First-principles data

## bare TiN(100) versus amorphous Al2O3 with 7.2 OH per nm², initial uptake of bis(tert-butylimido)bis(dimethylamido)molybdenum after the inhibitor 3-hexyne (100 Pa; a layer with a one-molecule gap in each cell wherever it stays), precursor at 10 Pa
transition-state theory on rev-vdW-DF2//r2SCAN+rVV10 (no better than guessing on published processes) results
remark: this method missed its lab check on sticking probabilities; first steps on ideal surfaces, not a film's selectivity; one patch of a glass that a learned potential made; the slab has a lower form; this approach missed its lab check on selectivity; uptake on TiN(100) is rough
log₁₀ of the uptake selectivity ratio, TiN(100) over Al2O3, at 150 °C: 0.2